Formula	Symmetry	Method	Remark	Result
elpasolite Rb2NaScF6	-	r2SCAN meta-GGA	-	crystallographic density D_x 3.72 g cm⁻³; E_hull (compound itself excluded from the hull) -43 meV/atom; E_coh per atom 4.78 eV atom⁻¹
triclinic Y2Zr3O9	P1	r2SCAN meta-GGA	-	enthalpy of formation -3.8 eV atom⁻¹
orthorhombic BaHo2NiO5	Immm	r2SCAN meta-GGA	4f moments left out	total magnetic moment per atom 0.0 μB/atom
hexagonal CsGaO2	P-62c	r2SCAN meta-GGA	-	high-frequency dielectric constant 2.73; frequency of the lowest Γ-point optical mode 32 cm^-1; highest zone-centre vibrational frequency including the LO shift 845 cm^-1
tetragonal Mg2Rh3Al2	P4/mmm	r2SCAN meta-GGA	-	crystallographic density D_x 6.62 g cm⁻³; E_hull (compound itself excluded from the hull) 7 meV/atom; E_coh per atom 4.72 eV atom⁻¹; density of states at the Fermi level 0.15 per eV per atom
NaPbF3	P63	r2SCAN meta-GGA	-	high-frequency dielectric constant 2.59; frequency of the lowest Γ-point optical mode 76 cm^-1; highest zone-centre vibrational frequency including the LO shift 423 cm^-1; average polar-mode frequency ⟨ω⟩ 120 cm^-1
vacancy-ordered double perovskite Rb2PdCl6	-	r2SCAN+rVV10	-	crystallographic density D_x 3.47 g cm⁻³; E_hull (compound itself excluded from the hull) -80 meV/atom; E_coh per atom 3.05 eV atom⁻¹
trigonal Li2B3N3I2	P321	HSE06 hybrid DFT	-	calculated band gap 5.1 eV
trigonal MgSnSb2Br4	P3m1	HSE06+D3	-	calculated minimum direct band gap 1.49 eV; crystallographic density D_x 4.85 g cm⁻³; E_hull (compound itself excluded from the hull) 97 meV/atom
monoclinic TeSe2	C2	r2SCAN meta-GGA	-	cell volume per atom 31 A^3/atom
Ba2SeCl2	P-4m2	HSE06 hybrid DFT	-	calculated band gap 2.5 eV
trigonal KLi5Se3	P3m1	r2SCAN+rVV10	without LO-TO splitting	ω_max(Γ) 429 cm^-1